| Compound | Space group | System | Method | Volume per atom [A^3/atom] |
|---|---|---|---|---|
| BaWO4 | Cmcm | - | PET-OMAD-S (machine-learned potential) | 14.0 |
| Ti3VO8 | C222 | -0.75% (100) biaxial strain | PBEsol | 11.1 |
| Ta7Ni | I4/mmm | at a pressure of 3 GPa | EAM (force field) | 16.8 |
| Hf2Te3SCl4 | Cm | - | HSE06+D3 | 27.6 |